At the GGA-PBEsol level, the (110) tetragonal Al2AsBi surface (I-42d) (thickness t = 10.6 Å) shows an electron affinity of 4.4 eV.